Q: What does the relaxation of a second structure type (r²SCAN) give for tetragonal sodium zinc arsenide NaZnAs (#129)?
A: The calculated Eg^KS(half-Heusler) − Eg^KS(initial phase) is -0.58 eV and the volume change on transformation to the half-Heusler structure is 1.1 %.